Formula & Space group & Case & Method & Remark & Result \\
\hline
(100) surface of Si0.5Ge0.5 in the 2×1 reconstruction with one Cl at each end of every dimer & - & etch step (*Ge)GeCl3 + *Si-Cl → *Ge-*Si + GeCl4(g), where the two that stay were already bonded before the step (GeCl4 leaving, with a neighbour's Cl; once the site has reacted with 2 HCl), at the Ge that starts bonded to Cl at 2.15, Cl at 2.15, Cl at 2.16 and Ge at 2.49 Å, whose 2.49 Å bond breaks, 1.22 nm² cell & transition-state theory on HSE06-D3(BJ)//r²SCAN+rVV10 & r2SCAN+rVV10 missed its lab check on barriers; includes the strain of a crowded layer; its electronic state is in doubt; one random arrangement of the alloy; the products lie above the transition state & common logarithm of the barrier-crossing rate coefficient in s⁻¹ at 25 °C -14.8; common logarithm of the barrier-crossing rate coefficient in s⁻¹ at 250 °C -2.4; common logarithm of the barrier-crossing rate coefficient in s⁻¹ at 600 °C 4.3 \\
m-hafnium oxide & - & lanthanum–sulfur complex (LaHf–SO), charge +1, on the O site with 3 Hf at 2.04 to 2.14 Å, atom: Hf with 6 O at 2.03 to 2.26 Å and 1 S at 2.52 Å, 2.3 Å from the defect & HSE06 ΔSCF on r²SCAN geometries & such values missed their lab check, which had only other elements; the frozen core may make Hf's shifts 10 to 20% too large & Hf 4f XPS chemical shift relative to the defect-free host 0.26 eV \\
amorphous ternary oxide containing gallium and zinc in a mole ratio of 1 to 5 & - & Ga atom (neighbours O at 1.82, 1.86 and 1.93 Å; nearest metal Zn at 2.57 Å; 1.89 Å from the defect) with the most spin in its sphere at an O vacancy holding one H (charge 0; as H on metal; the missing O was bonded to 1 Ga and 2 Zn; nearest metals Zn at 1.6 Å, Ga at 1.9 Å, Zn at 1.9 Å, Zn at 3.1 Å and Zn at 3.5 Å) & LAK on r²SCAN geometries & not checked against measurements; a learned potential made the glass; it may ionize in a larger cell; the isotropic part lacks core polarization; this form is never the stable one in HSE06 & A_iso(⁶⁹Ga) 2174 MHz; ⁶⁹Ga principal hyperfine coupling (smallest in magnitude) 2092 MHz; ⁶⁹Ga hyperfine principal value (intermediate in magnitude) 2095 MHz; largest-magnitude principal component of the gallium-69 hyperfine interaction 2335 MHz \\
monoclinic gallium oxide & - & molybdenum replacing gallium (MoGa), charge +2, spin 1/2, on the Ga site with 6 O at a mean 2.00 Å, about Cs symmetry & r²SCAN on HSE06 geometries & - & spin population summed over all Ga atoms 0.05 electrons; spin population summed over all Mo atoms 0.81 electrons; spin population summed over all O atoms 0.14 electrons \\
single adatom of Sb at a step of type A (square microfacet) on Ir(111) & - & - & r²SCAN+rVV10 & not checked against measurements & adatom adsorption energy at the lower step edge, referenced to the isolated atom (negative if bound) -5.900 eV \\
amorphous phase of In-Ga-Zn-O with 2:1:3 cation stoichiometry & - & In atom (bonded to 6 O; 3.59 Å from the defect) at interstitial H (charge -1; as a hydroxyl; nearest metals Zn at 2.3 Å, Zn at 2.4 Å, Ga at 2.7 Å, Zn at 2.9 Å and Ga at 3.0 Å) & HSE06 on r²SCAN geometries & such values missed their lab check, which had only other elements; a learned potential made the glass; it may ionize in a larger cell; metals trap two of the electrons, and in HSE06 such forms are almost never as stable as charge +1 & ¹¹⁵In quadrupole coupling C_Q (eQV_zz/h) 161 MHz \\
IGZO (InGaZnO4) & P2/m & fluorine–fluorine complex (F_i–F_i), with its cations ordered, net spin 1 μB at charge -1 and 0 μB at charge -2, in a metastable form at charge -2 & HSE06 & one charge is never the lowest (negative U) & (1-/2-) double acceptor level above the valence band 1.84 eV; (1-/2-) double acceptor level below the conduction band 1.18 eV \\
CuCl(110) & - & reaction Cu(PEt3)2* + Cl* → Cu vacancy + CuCl(PEt3)2(g) at a top Cu atom (originally bonded to 3 Cl), 1.60 nm² cell & RPBE//r²SCAN+rVV10 & not checked against measurements; the whole slab distorted, so it may not be the real surface & energy required for desorption of the etch product -0.29 eV \\
monoclinic zirconia & - & lead replacing zirconium (PbZr), net spin 1 μB at charge -1 and 0 μB at charge -2 & HISS + one-dimensional multiphonon theory with HSE06 coupling & one charge is never the lowest (negative U); such values missed their lab check badly, and real capture can be far faster & direct multiphonon-emission cross section for conduction-band electron capture at 300 K, q = -1 4.4e-21 cm² \\
bare CoO(100) & - & reaction Co* + CF3COOH(g) → Co(CF3COO)* + H* (on O) at a top Co atom (originally bonded to 5 O), 1.42 nm² cell & RPBE//r²SCAN+rVV10 & not checked against measurements & ligand uptake energy (negative = exothermic) -0.27 eV \\
zirconium silicate (ZrSiO4) & I4_1/amd & molybdenum replacing silicon (MoSi) & DD-RSH-CAM & - & highest thermodynamically stable charge state 2 e \\
α-cristobalite SiO2(101) with 2.4 OSiMe3 and 2.4 OH per nm² & - & band of the Si-O stretch of OH bonded to Si (mixed with the motion of the slab's own bonds; 2 modes per cell) at the reacting site before the step O-H* + HfCl4 → O-HfCl3* + HCl, 1.6 nm² cell & r²SCAN+rVV10 & such values missed their lab check in r2SCAN+rVV10; one of several forms of this termination & mean harmonic wavenumber weighted by IR intensity 956 cm⁻¹; harmonic frequency with H replaced by D 934 cm⁻¹ \\
the reaction Co(tmeda)Cl2* + O* → Co(CH3N(CH3)CH2CHN(CH3)CH3)Cl2* + OH* on Co(0001) & - & tmeda: tetramethylethylenediamine & RPBE//rev-vdW-DF2 & a bond is so stretched that an adsorbate may be little more than its pieces; the barrier may be far too high, as the path may not begin at the reactant's lowest pose; further bonds break past the saddle & ETS − EIS, with the reactants adsorbed separately as the initial state 2.50 eV \\
wurtzite zinc oxide & P6_3mc & nickel replacing zinc (NiZn), charge 0, spin 1, about Cs symmetry, nucleus: Zn with 4 O at 1.97 to 1.98 Å, 3.28 Å from the atom with the most spin, mean of 2 alike & HSE06 & rough, as it's sensitive to the k-mesh; the isotropic part lacks core polarization & principal component of A(⁶⁷Zn) with the smallest absolute value -0.70 MHz; intermediate-magnitude principal value of the ⁶⁷Zn hyperfine tensor -1.07 MHz; ⁶⁷Zn principal hyperfine coupling constant (largest in magnitude) -1.10 MHz \\
dissociation of adsorbed MoCl5 into adsorbed MoCl4 and Cl on NH-precovered Mo(321) (10.8 NH per nm²) & - & 1.11 nm² cell & RPBE//rev-vdW-DF2 & the layer rearranges into a higher form than its reference, and a lower one may exist; the saddle has no imaginary mode on a rigid slab & activation energy from the adsorbed reactant 0.34 eV \\
clean (111) surface of rhodium & - & band of the wag of CH2 bonded to C and Rh (mixed with the rock of CH3 bonded to C; one mode per cell) at the reacting site after the step ZnEt2 → ZnEt* + Et*, 1.0 nm² cell & rev-vdW-DF2 & such values missed their lab check in r2SCAN+rVV10; the product may have lower forms & band position (harmonic approximation) 1084 cm⁻¹ \\
4H-silicon carbide & - & boron–germanium complex (BC–GeSi), 4H polytype, charge -1, on the C site with 4 Si at 1.89 Å and the Si site with 4 C at 1.89 to 1.90 Å, atom: B with 3 Si at 1.90 Å and 1 Ge at 1.95 Å, part of the defect & r²SCAN ΔSCF & such values missed their lab check, which had only other elements & B 1s XPS chemical shift vs. B on the Si site (q = -1) -3.80 eV; initial-state component of the B 1s XPS chemical shift, referenced to boron substituting for silicon in the -1 charge state -3.53 eV; final-state screening term in ΔEB(B 1s) relative to B_Si(q = -1) -0.27 eV \\
bare GaN (10-10) substrate & - & O atom (bonded to O, and to Ga of the surface) of intact adsorbed O2, coverage 1.01 per nm² & r²SCAN ΔSCF on r²SCAN+rVV10 geometries & not checked against measurements; less sure, as electrons probably drifted into a level that the hole pulls down & O 1s BE shift from O with 2 bonded H neighbors in H2O vapor -3.99 eV; final-state contribution to the O 1s core-level shift relative to O bonded to 2 H in gas-phase H2O -4.23 eV \\
gas-phase ion-pair formation e⁻ + BMe2(dmp) → BMe2⁻ + dmp⁺ (rearranged) + e⁻ & - & dmp: 3-dimethylaminopropyl & ωB97M-V//ωB97X-D3(BJ) & not checked against measurements & minimum energy thermochemically required for the reaction at 0 K 9.86 eV \\
polar orthorhombic (Pca21) ZrO2 with Gd on 12.5% of the cation sites and F on 6.25% of the anion sites & - & stress-free, one quasi-random Zr28Gd4O60F4 cell, uniform polarization reversal with oxygen crossing the cation planes, through Pbcm & HSE06 on r²SCAN+rVV10 geometries & 4f levels left out & theoretical VBM–CBM gap (at the transition state) 5.4 eV \\
an α-In2Se3-type monolayer of In2S2Se (S-In-S-In-Se from the bottom) & - & the polar form is the one with its fourfold metal below, uniform polarization reversal at fixed lattice, starting with the fourfold metal below and sixfold above, s is the path length over all atoms & r²SCAN+rVV10 & not checked against measurements & ΔE at s = 4.89 Å -1.0 meV per 5-atom cell \\
gaseous Cu(hfac)2 & - & name: bis(hexafluoroacetylacetonato)copper & binary-encounter-Bethe (BEB) theory on Hartree-Fock orbitals with an ωB97M-V threshold & not checked against measurements & k_ion (Maxwellian electrons, kBT = 2 eV) 1.9e-16 m³/s; k_ion (Maxwellian electrons, kBT = 3 eV) 1.8e-15 m³/s; k_ion (Maxwellian electrons, kBT = 5 eV) 1.6e-14 m³/s; k_ion (Maxwellian electrons, kBT = 10 eV) 1.2e-13 m³/s \\
gas-phase reaction between PtCl2(CO)2 and GeH3 yielding PtCl(CO)2 and GeH3Cl by abstraction & - & - & PBE0-D3(BJ)//ωB97X-D3(BJ) & the same calculation in ωB97M-V missed its lab check on activation energies; strong spin-orbit coupling is left out & enthalpy of activation at 298 K (doublet pathway, from separated reactants) -34.3 kJ/mol \\
rock-salt magnesium oxide & - & copper replacing magnesium (CuMg), charge +1, spin 1, about Oh symmetry, nucleus: O with 1 Cu at 2.03 Å and 5 Mg at 2.11 to 2.21 Å, 2.03 Å from the atom with the most spin, mean of 6 alike & HSE06 & - & oxygen-17 hyperfine interaction tensor eigenvalue closest to zero -7.63 MHz; oxygen-17 hyperfine interaction tensor eigenvalue with the middle absolute value -7.63 MHz; ¹⁷O HFC principal value Aii (greatest in magnitude) -48.5 MHz; core contribution to the ¹⁷O Fermi contact term 10.7 MHz \\